Calculations on Cu2RhTiO6 in P-1, no. 2 with r²SCAN yield a crystal density of 5.95 g/cm^3, an energy above the lowest-energy combination of other phases of 50 meV atom⁻¹, an E_coh per atom of 5.04 eV per atom and an electronic density of states at the Fermi level N(E_F) of 0.17 per eV per atom.
With r²SCAN, we obtain for Th2Tc2Ga in Immm, no. 71 a cell volume per atom of 22.0 Å^3/atom.
With r2SCAN+U, we obtain for TiTaO4 in Pmma, no. 51 (remark: the magnetic order is undecided) a magnetic moment per atom of 0.12 Bohr magnetons per atom.
With r2SCAN+U, by a search for non-collinear orders, we obtain for Cu3V2O8 in R-3m a net magnetisation with non-collinear spins allowed of 0.00 μB per formula unit.
Calculations on MoAl in P4/nmm, no. 129 (without spin polarization) with r²SCAN yield a cell volume per atom of 15.2 Å^3/atom.
Calculations on KCaGd2Y3O5Br2Cl4 in Cm, no. 8 with HSE06 yield a cell volume per atom of 24.2 Å^3/atom.
With r²SCAN, we obtain for RbNaCoMnSe3 in P-1, no. 2 (remark: the magnetic order is undecided) a maximum local magnetic moment of 4.14 μ_B, a magnetisation μ_0M of 0.10 T and an energy gain of the FM state over the most stable alternative spin configuration of -172.3 meV per magnetic atom.
With r²SCAN, we obtain for RbBeSb in P4/nmm, no. 129 a crystal density of 4.27 g/cm^3, an energy above the lowest-energy combination of other phases of 154 meV atom⁻¹ and an E_coh per atom of 2.60 eV per atom.
Calculations on Fe2PdSb6 in Pnnm, no. 58 with r2SCAN+rVV10 yield a crystal density of 8.29 g/cm^3, an energy above the lowest-energy combination of other phases of 44 meV atom⁻¹, an E_coh per atom of 3.54 eV per atom and an electronic density of states at the Fermi level N(E_F) of 0.23 per eV per atom.
Calculations on FeCrTe5 in Pnnm, no. 58 with r2SCAN+rVV10 yield a crystal density of 6.68 g/cm^3, an energy above the lowest-energy combination of other phases of 51 meV atom⁻¹, an E_coh per atom of 3.18 eV per atom and an electronic density of states at the Fermi level N(E_F) of 0.45 per eV per atom.
With r²SCAN, we obtain for TiNb2C3 in P-3m1, no. 164 a shear modulus G of 211 GPa and a Young's modulus of 511 GPa.
Calculations on the (001) Cs9MgAs8Cl7 surface in P-42m, no. 111 with r2SCAN+rVV10 yield a VBM depth below vacuum of 3.69 eV.
Calculations on GaSnO2 in P63/mmc, no. 194 with r2SCAN+rVV10 yield a crystal density of 7.16 g/cm^3, an energy above the lowest-energy combination of other phases of 309 meV atom⁻¹, an E_coh per atom of 4.45 eV per atom and an electronic density of states at the Fermi level N(E_F) of 0.10 per eV per atom.
Calculations on NiGe2O6 in P42/mnm, no. 136 with r2SCAN+U yield a formation energy per atom of -1.47 eV per atom.
Calculations on MnSnVO6 in Pca21, no. 29 with r2SCAN+U+rVV10 yield a formation energy per atom of -2.10 eV per atom.
With r2SCAN+rVV10, we obtain for Cu3SF in Pnma, no. 62 a formation energy per atom of -0.59 eV per atom.